First-principles data

Calculations on a Zn atom (bonded to 4 O; 2.73 Å from the defect) at an O vacancy (charge 0; the missing O was bonded to 3 In and 1 Zn; nearest metals In at 2.0 Å, In at 2.0 Å, In at 2.7 Å, Zn at 2.7 Å and Zn at 2.9 Å) in non-crystalline In-Zn oxide of metal composition In:Zn = 1:3 with r²SCAN (remark: not checked against measurements; a learned potential made the glass; it may ionize in a larger cell; with the core hole its sign may differ) yield a Zn 1s BE shift (initial state only) vs. mean Zn BE of the defect-free film of 0.47 eV and a defect-induced initial-state shift in the Zn 1s binding energy of the same atom of 0.31 eV. With PBEsol on r2SCAN geometries, we obtain for As on Rh's site at the intrinsic stacking fault on (111) in Rh (Fm-3m) (remark: not checked against measurements) an E_seg at the site nearest the fault plane, negative for binding of -0.117 eV. With r²SCAN, we obtain for GaN (wurtzite), Ca content 8.33% and Si content 8.33% of cation sites ((0001) film, -2% epitaxial strain, one Ga₄₀Ca₄Si₄N₄₈ SQS supercell) (remark: not checked against measurements) a static dielectric constant perpendicular to c at fixed strain of 9.60 and a clamped static relative permittivity along the c axis of 10.98. Calculations on gaseous TiH2 (name: titanium dihydride) with ωB97X-D3(BJ) yield a harmonic vibrational frequency of mode 1 of 3 (ascending order) of 534 cm^-1, a harmonic vibrational frequency of mode 2 of 3 (ascending order) of 1578 cm^-1 and a harmonic vibrational frequency of mode 3 of 3 (ascending order) of 1594 cm^-1. Calculations on one CO molecule in organosilicate glass (SiCOH) with CH2 as a quarter of its bridges (modelled as Si32C16O48H32) (at one cell's bottleneck, in a ring of 7 Si, 1 C and 6 O atoms, centred 2.02 Å from the nearest atom of the undisturbed glass, closest contact O to H 2.13 Å) with r2SCAN on r2SCAN+rVV10 geometries (remark: not checked against measurements; the glass is a bond-switching model) yield a gas permeation barrier, taken as the maximum insertion energy along the easiest path through the glass with respect to the free gas of 1.24 eV and a migration energy Em (deepest site to the peak of the lowest-barrier path across the glass) of 1.36 eV. With RPBE at r2SCAN's lattice, we obtain for the (Hf(Si)–C(Si)) defect complex in β-trisilicon tetranitride (charge state -1, C1 symmetry, close to Cs) a shortest C–N bond length at the defect of 1.380 Å. Calculations on an O atom (bonded to 3 Ga; 2.65 Å from the defect) (the lower in coupling of 2 such) at interstitial H (charge -1; as H on metal; nearest metals Ga at 1.6 Å, Ga at 2.8 Å, Ga at 2.9 Å, Ga at 3.0 Å and Ga at 3.2 Å) in amorphous Ga2O3 with r²SCAN (remark: such values missed their lab check; a learned potential made the glass; usually not the lowest form at this charge; the sign means little, as η is near 1) yield a C_Q(¹⁷O) of 5.00 MHz and an asymmetry ηQ of the quadrupole coupling tensor of 0.93. Calculations on O-deficient, Be-doped monoclinic ZrO₂ (P21/c), 9.38% of cation sites holding Be and 4.69% of O sites empty for charge neutrality (stress-free, Zr₂₉Be₃O₆₁ SQS supercell, one configuration) with HSE06 (remark: not checked against measurements) yield a shortest cell edge in the pseudocubic setting of 5.151 Å, a second-longest pseudocubic lattice parameter of 5.172 Å and a pseudocubic long-axis length of 5.322 Å.